Computed values

1. C4H12Cl4Se2Te in No. 14: r²SCAN+rVV10 energy separation ΔE to the next valence band 0.36 eV
2. Cs3Sr2SnBr9 in No. 164: r²SCAN+rVV10 energy separation ΔE to the next valence band 1.04 eV
3. YAg3Te3 in No. 148: r²SCAN+rVV10 energy separation ΔE to the next valence band 0.00 eV
4. Li2SrGeO2S2 in No. 5: r²SCAN energy separation ΔE to the next valence band 0.04 eV
5. Sr3TeO4I2 in Amm2: r²SCAN energy separation ΔE to the next valence band 0.23 eV
6. Sr3P2 in No. 122: r²SCAN+rVV10 energy separation ΔE to the next valence band 0.00 eV
7. C6H13NO2 in No. 1: r²SCAN+rVV10 energy separation ΔE to the next valence band 0.02 eV
8. YScV2O8 in No. 119: r²SCAN energy separation ΔE to the next valence band 0.11 eV
9. C20H14O2 in P-1: r²SCAN+rVV10 energy separation ΔE to the next valence band 0.00 eV
10. Ba4SnAs4 in No. 137: r²SCAN+rVV10 energy separation ΔE to the next valence band 0.00 eV
11. Ba4PdRe2O12 in No. 12: r²SCAN energy separation ΔE to the next valence band 0.03 eV
12. RaSrBr4 in R-3m: r²SCAN+rVV10 energy separation ΔE to the next valence band 0.16 eV
13. Ba(IO3)2 in No. 15: r²SCAN energy separation ΔE to the next valence band 0.02 eV
14. S2ICl in P-1: r²SCAN+rVV10 energy separation ΔE to the next valence band 0.01 eV
15. RaGeTeO6 in No. 188: r²SCAN energy separation ΔE to the next valence band 0.10 eV
16. AgCd2GaTe4 in No. 121: r²SCAN+rVV10 energy separation ΔE to the next valence band 0.03 eV